Cu2RuW (space group P4/mmm)
functional: DFT-PBEsol
bulk modulus: 248 GPa

AlCr4Nb5 (space group P4/mmm)
functional: DFT-PBEsol
bulk modulus: 199 GPa